Simulation summary

HISS+SOC predicts that trititanium tetranitride [Pnma, No. 62] has a calculated Eg of 1.39 eV. Experiment gives Ti3N4 (phase not stated) an optical gap of 0.93 eV. HSE06 hybrid DFT gives a (112̄0) thin film of NaAcTe₂ (film thickness ~9 Å, {110}-oriented with respect to the parent cubic axes, Sb in place of the outermost Ac) a calculated direct band gap of 1.786 eV. HSE06 hybrid DFT gives neutral silicon on the tantalum site (5-fold site) in Ta₂VC₂Si [I4mm, No. 107] (supercell size: 30 atoms) a DOS near EF (about ±0.4 eV) of 0.254 states/eV per atom. DFT-LDA gives a 2D slab of Sn₂Te₂Se [R3̄m, No. 166] (thickness 1 layer) a formation energy per atom of -0.19 eV atom⁻¹. r2SCAN meta-GGA predicts that a substitutional silver impurity at the copper site in alpha-copper indium selenide (1 out of 10) has a substitution energy E_sub of 0.17 eV. RS-DDH gives Ca₂ScTaO₆ [Fm3̄m, No. 225] a calculated Eg of 5.17 eV. MS1 gives a substitutional zirconium impurity at the yttrium site in ThSi2-type yttrium disilicide [I4₁/amd, No. 141] (1 out of 10) a substitution energy E_sub of 0.84 eV. DFT (PBEsol) gives the (111) surface of Cs₂TaI₆ [Fm3̄m, No. 225] (13.1 Å thick film) a calculated Eg of 0.00 eV. DFT (PBEsol) predicts that a substitutional lead impurity at the germanium site in L12 Ni₃Ge [Pm3̄m, No. 221] (1 out of 8) has a DOS near EF (about ±0.4 eV) of 0.718 states/eV per atom. SCAN+rVV10 gives the (001) surface of Hf2Ta2C3 [C2/m] (15.9 Å film) an electron work function of 3.97 eV. DFT (PBEsol) gives neutral silicon on the cobalt site (6-fold site) in Zr₄Co₇Ge₃Si₃ [R3m, No. 160] (supercell size: 34 atoms) a DOS near EF (about ±0.4 eV) of 0.630 states/eV per atom. r2SCAN meta-GGA predicts that the (112̄0) surface of KTlI₂ [R3̄m, No. 166] (12.3 Å thick film) has a γ_surf of 0.18 J m⁻².